Task: estimate the r2SCAN result for Y6Sc2Mg in P4_2/mnm.
Answer: average atomic basin volume of yttrium from Bader analysis 27.6 Å^3, average atomic basin volume of scandium from Bader analysis 37.4 Å^3 and average atomic basin volume of magnesium from Bader analysis 33.2 Å^3

Task: estimate the r2SCAN result for LaPdAg in Pnma.
Answer: imaginary part of the interband dielectric function at 0.5 eV 71, imaginary part of the interband dielectric function at 0.75 eV 48, imaginary part of the interband dielectric function at 1 eV 32, imaginary part of the interband dielectric function at 1.25 eV 22, imaginary part of the interband dielectric function at 1.5 eV 17 and imaginary part of the interband dielectric function at 2 eV 13

Q: What does r2SCAN give for ZnGa4Al5 in Pmmm?
A: The mean net atomic charge of Zn from Bader analysis is -0.51 e, the mean net atomic charge of Ga from Bader analysis is -0.53 e and the mean net atomic charge of Al from Bader analysis is 0.53 e.

Q: What does r2SCAN give for Au4ZnBi in P4/mmm?
A: The CIELAB lightness L* is 89, the colour parameter a* is 1, the b* (CIELAB color) is 5 and the colour coordinate C* (CIELAB) is 5.